## Cd₃PAs in Cmme, No. 67
GGA-PBEsol results
density: 6.053 g/cm^3
nearest-neighbor distance averaged over all atoms: 2.673 angstrom
unit-cell parameter a: 8.612 angstrom
lattice parameter b: 9.008 angstrom
c: 6.268 angstrom
avg. 1NN shell distance (Cd site): 2.809 angstrom

## L12 LaPb₃ in Pm3̄m, No. 221, biaxially strained by -1% in the (001) plane
r²SCAN results
density: 10.47 g/cm^3
nearest-neighbor distance averaged over all atoms: 3.464 angstrom
minimum first-shell coordination distance d_min of La: 3.464 angstrom
maximum distance from La to its first-shell neighbors: 3.509 angstrom
(001) out-of-plane strain: 1.528 %

## half-Heusler ErNiSb, biaxially strained by -1.5% in the (001) plane
GGA-PBEsol results
density: 9.642 g/cm^3
nearest-neighbor distance averaged over all atoms: 2.689 angstrom
minimum first-shell coordination distance d_min of Sb: 2.689 angstrom
maximum distance from Sb to its first-shell neighbors: 2.689 angstrom
(001) out-of-plane strain: 0.765 %

## hexagonal indium(III) nitride
LDA results
density: 7.080 g/cm^3
nearest-neighbor distance averaged over all atoms: 2.139 angstrom
unit-cell parameter a: 3.508 angstrom
c: 5.670 angstrom
average N-site bond length (4 nearest neighbors): 2.141 angstrom
experiment: density 6810 kg/m³ (wurtzite, 300 K), a = 3.533, c = 5.692 Å

## alpha-magnesium dichloride
PBE+D3(BJ) results
density: 2.391 g/cm^3
nearest-neighbor distance averaged over all atoms: 2.500 angstrom
unit-cell parameter a: 3.615 angstrom
c: 17.53 angstrom
average Mg-site bond length (6 nearest neighbors): 2.500 angstrom
experiment: density 2.316 g/cm³ (293 K), a = 3.632, c = 17.795 Å

## intermetallic WTa₂ in P3̄m1, No. 164
GGA-PBE results
density: 17.31 g/cm^3
nearest-neighbor distance averaged over all atoms: 2.810 angstrom
unit-cell parameter a: 4.607 angstrom
c: 2.849 angstrom
average Ta-site bond length (8 nearest neighbors): 2.836 angstrom

## MnNiO₂ (manganese nickel oxide) in P3m1, No. 156
GGA-PBE results
density: 6.029 g/cm^3
nearest-neighbor distance averaged over all atoms: 2.136 angstrom
unit-cell parameter a: 3.093 angstrom
c: 14.52 angstrom
average Mn-site bond length (6 nearest neighbors): 2.168 angstrom

## InGe (indium germanide) in Pm3̄m, No. 221
GGA-PBEsol results
density: 7.185 g/cm^3
nearest-neighbor distance averaged over all atoms: 3.042 angstrom
unit-cell parameter a: 3.512 angstrom
average Ge-site bond length (8 nearest neighbors): 3.042 angstrom

## Cs₄F₂ICl in P4/mbm, No. 127
GGA-PBEsol results
density: 4.283 g/cm^3
nearest-neighbor distance averaged over all atoms: 3.044 angstrom
unit-cell parameter a: 8.369 angstrom
c: 8.104 angstrom

## titanium monoarsenide (TiAs) in P6₃/mmc, No. 194
GGA-PBEsol results
density: 5.989 g/cm^3
nearest-neighbor distance averaged over all atoms: 2.577 angstrom
unit-cell parameter a: 3.492 angstrom
c: 12.89 angstrom
average As-site bond length (6 nearest neighbors): 2.581 angstrom
experiment: a = 3.64, c = 12.05 Å (B_i)

## RuV₃O₈ (ruthenium vanadium oxide) in Cmmm, No. 65
GGA-PBEsol results
density: 5.452 g/cm^3
nearest-neighbor distance averaged over all atoms: 1.899 angstrom
unit-cell parameter a: 6.472 angstrom
lattice parameter b: 6.526 angstrom
c: 5.508 angstrom
average Ru-site bond length (6 nearest neighbors): 1.972 angstrom

## cesium hexaiodozirconate (Cs₂ZrI₆) in Fm3̄m, No. 225
r²SCAN results
density: 4.492 g/cm^3
nearest-neighbor distance averaged over all atoms: 3.166 angstrom
unit-cell parameter a: 11.83 angstrom
average Zr-site bond length (6 nearest neighbors): 2.876 angstrom
experiment: a = 11.613 Å (K2PtCl6 type)

## Pb₂TeS in P4/mmm, No. 123
GGA-PBEsol results
density: 7.966 g/cm^3
nearest-neighbor distance averaged over all atoms: 3.103 angstrom
unit-cell parameter a: 4.389 angstrom
c: 6.212 angstrom
average Pb-site bond length (6 nearest neighbors): 3.104 angstrom

## antiperovskite Cr3GaN in Pm-3m, -2.4% biaxial strain in the (001) plane
GGA-PBE results
density: 7.394 g/cm^3
nearest-neighbor distance averaged over all atoms: 2.033 angstrom
minimum first-shell coordination distance d_min of Ga: 2.638 angstrom
maximum distance from Ga to its first-shell neighbors: 2.687 angstrom
(001) out-of-plane strain: 1.249 %

## platinum manganese (MnPt) in Pm3̄m, No. 221
GGA-PBE results
remark: not the ground state
density: 13.60 g/cm^3
nearest-neighbor distance averaged over all atoms: 2.707 angstrom
unit-cell parameter a: 3.125 angstrom
average Pt-site bond length (8 nearest neighbors): 2.707 angstrom

## MnSbO₃ in C2/c, No. 15, antiferromagnetic order between adjacent (100) planes
GGA-PBE results
density: 5.602 g/cm^3
nearest-neighbor distance averaged over all atoms: 1.932 angstrom